Task: estimate the rev-vdW-DF2 result for Cu(hfac)(vtms) adsorbed on Al-terminated θ-CuAl2(001) precovered with 1.6 hfac per nm² (1.83 nm² cell, hfac: hexafluoroacetylacetonate, vtms: vinyltrimethylsilane, SiC5H12) (remark: the surface itself rearranges; the layer rearranges into a higher form than its reference, and a lower one may exist).
Answer: longest O-C bond length within the adsorbate 1.42 Å, Cu-O bond length within the adsorbate 2.06 Å and longest C-F bond length within the adsorbate 1.37 Å